Calculated properties

rev-vdW-DF2 run on unmodified molybdenum (110), ordered monolayer of the carboxylic acid C8H8O2 (R-COOH → RCOO* + ½ H2, R = benzyl), grafting density 3.58 molecules/nm², 1 per simulation cell (remark: this kind of calculation missed its lab check; a carboxylate has bent over, and binds through its carbon too) finished: monolayer thickness (top atom of the uncoated surface to top atom of the molecules, excluding H) = 6.5 Å